tetragonal SnCs2F3Br (#107) | r2SCAN | calculated minimum vertical band gap 4.122 eV
cubic Kr (#223), P = 6 GPa | GLLB-SC | calculated minimum vertical band gap 11.11 eV [observed: Kr (solid, Fm-3m) at ambient pressure: band gap 11.61 eV]
tetragonal AgPN2 (#122) | HSE06 | calculated minimum vertical band gap 4.181 eV
monoclinic Pb5SrS6 (#12) | HSE06 | calculated minimum vertical band gap 1.541 eV
trigonal Ag2CaBaAs2 (#164), (11-20) plane strained biaxially by +2% | revPBE0+SOC | calculated minimum vertical band gap 0.881 eV | E_strained − E_unstrained 5.915 meV per atom | half-trace of the in-plane stress tensor (compression negative) 1.909 GPa
rhombohedral GaN (#160), P = 7.5 GPa | CAM-B3LYP | calculated minimum vertical band gap 6.445 eV [observed: GaN (P63mc) at ambient pressure: band gap 3.4 eV (bulk)]
tetragonal Ba2GeO4 (#139) | HISS | calculated minimum vertical band gap 5.736 eV
triclinic GaSnRbF6 (#1), cell parameters taken from RbSnAlF6 | HSE06 | calculated minimum vertical band gap 5.943 eV